First-principles data

Formula, Space group, System, Method, Remark, Result, expt.
Hf3Pd2Sn3, P-62m, -, PET-MAD-S 1.6 (machine-learned potential), -, lowest ω_opt(Γ) (< 0 if imaginary) 66.73 cm⁻¹, -
InGa6Sb4As3, R3m, -, PET-OMat-S (machine-learned potential), -, lowest ω_opt(Γ) (< 0 if imaginary) 25.39 cm⁻¹, -
TiMo2AlC2 MAX phase, -, -, hybrid DFT (HSE06), -, lowest ω_opt(Γ) (< 0 if imaginary) 71.25 cm⁻¹, -
MoFeGaC, P-3m1, -, PET-OMat-S (machine-learned potential), -, lowest ω_opt(Γ) (< 0 if imaginary) 74.40 cm⁻¹, -
Ge4SeTe3, Pm, -, DFT (LDA), -, lowest ω_opt(Γ) (< 0 if imaginary) 52.36 cm⁻¹, -
Hf2Sn, P63/mmc, -, hybrid DFT (HSE06), -, lowest ω_opt(Γ) (< 0 if imaginary) 65.08 cm⁻¹, -
CrFe2Al, P4/mmm, -, hybrid DFT (HSE06), -, lowest ω_opt(Γ) (< 0 if imaginary) 89.31 cm⁻¹, -
CdS, P63mc, -, DFT-PBEsol, -, lowest ω_opt(Γ) (< 0 if imaginary) 36.67 cm⁻¹, -
Zn6STe5, P3m1, -, Stillinger-Weber (force field), -, lowest ω_opt(Γ) (< 0 if imaginary) 30.88 cm⁻¹, -
Ge3Sn2SiN8, Pm, -, PET-MAD-S 1.6 (machine-learned potential), -, lowest ω_opt(Γ) (< 0 if imaginary) 82.16 cm⁻¹, -
KCuH3, P63/mmc, -, DFT (r2SCAN), -, lowest ω_opt(Γ) (< 0 if imaginary) 82.04 cm⁻¹, -
Ga2Al4N3As3, P3m1, -, DFT-PBEsol, -, lowest ω_opt(Γ) (< 0 if imaginary) 41.33 cm⁻¹, -
K2TaNbO6, Fm-3m, -, DFT (r2SCAN), -, lowest ω_opt(Γ) (< 0 if imaginary) -139.1 cm⁻¹; average ε∞ 5.309; mean long-wavelength refractive index 2.304; birefringence Δn (ne − no) 0.000, "KTa0.5Nb0.5O3 (alloy): refractive index 2.275 (film, at 488 nm)"
Zr3Ir, Pm-3n, -, SOGGA, -, lowest ω_opt(Γ) (< 0 if imaginary) 97.00 cm⁻¹, -
MnVRh10, Imm2, -, SevenNet-0 (machine-learned potential), not the ground state, lowest ω_opt(Γ) (< 0 if imaginary) 90.93 cm⁻¹, -
silicon(IV) oxide, P6322, -, DFT-PBEsol, -, lowest ω_opt(Γ) (< 0 if imaginary) -25.06 cm⁻¹; average ε∞ 2.163; mean long-wavelength refractive index 1.471; birefringence Δn (ne − no) 0.005, "SiO2 (amorphous, fused silica): refractive index 1.55 (at 200 nm); SiO2 (quartz, P3121): size of the birefringence 0.009 (approximate value); SiO2 (α-quartz, P3121): electronic permittivity 2.4"
RaSnF6, R-3, -, PET-MAD-S 1.6+D3(BJ) (machine-learned potential), -, lowest ω_opt(Γ) (< 0 if imaginary) 82.40 cm⁻¹, -
Hf2NbGe2, P4/mbm, -, MACE-MPA-0 (machine-learned potential), -, lowest ω_opt(Γ) (< 0 if imaginary) 64.41 cm⁻¹, -
PdNi2In, I-4m2, -, SevenNet-l3i5 (machine-learned potential), -, lowest ω_opt(Γ) (< 0 if imaginary) 126.6 cm⁻¹, -
Hg5SeTe4, I-4m2, -, SevenNet-l3i5 (machine-learned potential), -, lowest ω_opt(Γ) (< 0 if imaginary) 16.35 cm⁻¹, -
Ta2Cr, I4/mmm, -, hybrid DFT (HSE06), -, lowest ω_opt(Γ) (< 0 if imaginary) 116.7 cm⁻¹, -
Ti2Ag3, Cmcm, -, EAM (force field), -, lowest ω_opt(Γ) (< 0 if imaginary) 70.72 cm⁻¹, -
Zr2FeIn, P4/mmm, -, DFT (r2SCAN), doubtful: it relaxed to a cell whose proportions differ from the given one's by over 8%, lowest ω_opt(Γ) (< 0 if imaginary) 100.2 cm⁻¹; optical reflectivity at a wavelength of 589 nm 53.98 %; real refractive index (589 nm) 3.955; extinction coefficient k at 589 nm 3.134; real refractive index (193 nm) 1.197; extinction coefficient k at 193 nm 2.289, -
TaFe2Al, P4/mmm, at the lattice parameters of VFe2Al, PET-OMat-S (machine-learned potential), -, lowest ω_opt(Γ) (< 0 if imaginary) 173.8 cm⁻¹, -